First-principles data

[GW (G₀W₀@r2SCAN)] orthorhombic Ba4BiTaO8 (Cmmm, orthorhombic): theoretical lowest direct band-gap energy E_dir = 3.313 eV
[hybrid DFT (HSE06)] monoclinic BaPbBiTaO6 (Cm, monoclinic) (remark: doubtful: this method may have relaxed the cell to another structure than the given one): theoretical lowest direct band-gap energy E_dir = 4.078 eV